compound, space group, system, observed, functional, remark, result
trigonal Ti2ZrN3, "P-3m1, No. 164", "(10-10) surface plane, 8.0 Å film", -, DFT (PBE), doubtful: it includes the strain energy of another functional's geometry, surface energy σ 2.6 J m-2
trigonal Ga2InN3, "P3m1, No. 156", -, -, optB88-vdW, -, calculated largest gap near EF 0.439 eV; calculated energy gap between occupied and unoccupied states 0.439 eV
Hg3Zn5Se8, Pm, -, -, MACE-MPA-0 (machine-learned potential), -, G_Hill 18.28 GPa; VRH-averaged elastic modulus E 48.75 GPa
monoclinic TaAlO4, "C2/c, No. 15", "(010) surface plane, 15.0 Å film", -, RPBE, -, CBM depth below vacuum 3.7 eV
monoclinic Al5Zn2, "C2/m, No. 12", "indium-for-zinc substitution, under +1.5% of biaxial strain in the (001) plane ({311} on the underlying cubic axes), 1 in 10", -, DFT (PBE), -, N(E) within ~0.4 eV of EF 0.372 states/eV per atom
NiAgIn3, P3m1, -, -, MACE-MPA-0 (machine-learned potential), -, C44 25.45 GPa; isotropic Poisson ratio (VRH) 0.349; longitudinal sound velocity vl (polycrystalline) 3.548 km s⁻¹; polycrystalline transverse sound velocity 1.709 km s⁻¹; Debye temperature from elastic constants 208.5 K
rock-salt ZrN, -, -, -, DFT (r2SCAN), -, N(E) within ~0.2 eV of EF 0.323 states/eV per atom; Fermi velocity averaged over the Fermi surface 10.47 10⁵ m/s
bcc In, -, "(001) surface plane, 17.2 Å film", In (phase not stated): work function 4.12 eV (polycrystal or average over low-index faces), DFT (PBEsol), -, WF 3.6 eV
WC-type MoP, -, -, -, MS2, doubtful: it includes the strain energy of another functional's geometry, heat of formation -0.6 eV atom⁻¹
orthorhombic Bi2Li, "Cmcm, No. 63", "(010) surface plane, 15.3 Å film", -, rVV10, -, N(E) within ~0.2 eV of EF 0.441 states/eV per atom
HfTi2Nb3C3N3, Cm, -, -, MACE-MPA-0 (machine-learned potential), -, heat of formation -1.1 eV atom⁻¹
GeCrTe3, -, isolated sheet, -, MS2, -, maximum local spin moment 2.811 μ_B